Computed values

## Li2Al2W3TeO16 [P1]
DD-r2SCANH with spin-orbit coupling results
DD-r²SCANH direct–fundamental gap difference E$_{g}$,dir − E$_{g}$: 0.08 eV

## Cd$_{6}$Te$_{5}$S [Cm]
DD-r2SCANH with spin-orbit coupling results
DD-r²SCANH direct–fundamental gap difference E$_{g}$,dir − E$_{g}$: 0.00 eV

## SnIrTa [P4$_{2}$/mmc]
DD-r2SCANH with spin-orbit coupling results
DD-r²SCANH direct–fundamental gap difference E$_{g}$,dir − E$_{g}$: 0.21 eV

## Zn3Al5Re4O11N5 [R3m]
DD-r2SCANH with spin-orbit coupling results
DD-r²SCANH direct–fundamental gap difference E$_{g}$,dir − E$_{g}$: 0.04 eV

## GaZn$_{2}$PN$_{4}$ [I$\bar{4}$]
DD-r2SCANH with spin-orbit coupling results
DD-r²SCANH direct–fundamental gap difference E$_{g}$,dir − E$_{g}$: 0.53 eV

## Zn2Al3Sb3Te2 [Cmc21]
DD-r2SCANH with spin-orbit coupling results
DD-r²SCANH direct–fundamental gap difference E$_{g}$,dir − E$_{g}$: 0.00 eV

## rutile-type zirconia
DD-r2SCANH with spin-orbit coupling results
DD-r²SCANH direct–fundamental gap difference E$_{g}$,dir − E$_{g}$: 0.00 eV

## Ag$_{15}$HgAsO$_{16}$S$_{3}$Te$_{4}$ [R3]
DD-r2SCANH with spin-orbit coupling results
DD-r²SCANH direct–fundamental gap difference E$_{g}$,dir − E$_{g}$: 0.09 eV

## Ca4Al6O13 [I-43m]
DD-r2SCANH results
DD-r²SCANH direct–fundamental gap difference E$_{g}$,dir − E$_{g}$: 0.01 eV

## Al$_{4}$Zn$_{4}$Cd$_{3}$Se$_{12}$ [P1]
DD-r2SCANH with spin-orbit coupling results
DD-r²SCANH direct–fundamental gap difference E$_{g}$,dir − E$_{g}$: 0.08 eV

## SnCaI$_{4}$ [P2/m]
DD-r2SCANH with spin-orbit coupling results
DD-r²SCANH direct–fundamental gap difference E$_{g}$,dir − E$_{g}$: 0.12 eV

## InKH$_{4}$ [Pnma]
DD-r2SCANH with spin-orbit coupling results
DD-r²SCANH direct–fundamental gap difference E$_{g}$,dir − E$_{g}$: 0.21 eV

## W$_{2}$V$_{2}$O$_{11}$ [P$\bar{1}$]
DD-r2SCANH with spin-orbit coupling results
DD-r²SCANH direct–fundamental gap difference E$_{g}$,dir − E$_{g}$: 0.00 eV

## MoSc$_{2}$N$_{4}$ [Pnma]
DD-r2SCANH with spin-orbit coupling results
DD-r²SCANH direct–fundamental gap difference E$_{g}$,dir − E$_{g}$: 0.00 eV

## PaInO$_{4}$ [P2/c]
DD-r2SCANH with spin-orbit coupling results
DD-r²SCANH direct–fundamental gap difference E$_{g}$,dir − E$_{g}$: 0.18 eV

## MgGeTeO$_{6}$ [P$\bar{3}$1c]
DD-r2SCANH with spin-orbit coupling results
DD-r²SCANH direct–fundamental gap difference E$_{g}$,dir − E$_{g}$: 0.08 eV

## karrooite (magnesium dititanate)
DD-r2SCANH results
DD-r²SCANH direct–fundamental gap difference E$_{g}$,dir − E$_{g}$: 0.05 eV

## Nd3CuSiS7 [P63, hexagonal]
DD-r2SCANH results
remark: 4f levels left out
DD-r²SCANH direct–fundamental gap difference E$_{g}$,dir − E$_{g}$: 0.17 eV

## HgCu$_{3}$Na$_{7}$P$_{4}$ [P1]
DD-r2SCANH with spin-orbit coupling results
DD-r²SCANH direct–fundamental gap difference E$_{g}$,dir − E$_{g}$: 0.17 eV

## HfZr2N4 [I-42d]
DD-r2SCANH with spin-orbit coupling results
DD-r²SCANH direct–fundamental gap difference E$_{g}$,dir − E$_{g}$: 0.00 eV

## InAlF4 [Cc]
DD-r2SCANH with spin-orbit coupling results
DD-r²SCANH direct–fundamental gap difference E$_{g}$,dir − E$_{g}$: 0.55 eV

## NaCaCuSi [Pmn21]
DD-r2SCANH with spin-orbit coupling results
DD-r²SCANH direct–fundamental gap difference E$_{g}$,dir − E$_{g}$: 0.02 eV

## Dy2O3 [Pbcn]
DD-r2SCANH results
remark: 4f levels left out
DD-r²SCANH direct–fundamental gap difference E$_{g}$,dir − E$_{g}$: 0.00 eV

## K4PbF6 [R-3c]
DD-r2SCANH with spin-orbit coupling results
DD-r²SCANH direct–fundamental gap difference E$_{g}$,dir − E$_{g}$: 0.00 eV